Formula	Case	Method	Remark	Result
transition state of the gas-phase protolysis TaH2(CH3O)Cp2 + CH3OH → TaH(CH3O)2Cp2 + H2	on the singlet potential energy surface	ωB97X-D3(BJ)	-	H–H distance of the bond being formed 1.00 Å; forming H···H Mayer bond order 0.38
monolayer MgBr2 on monolayer ZrSe2 in antiparallel AbC BaC stacking	stacking written from the bottom layer up, anion sites capitalized, lattice mismatch fully accommodated by strain	DFT (LDA)	not checked against measurements	valence band edge E_v relative to the vacuum above the top surface -5.611 eV; CBM energy referenced to the top-surface vacuum level -5.314 eV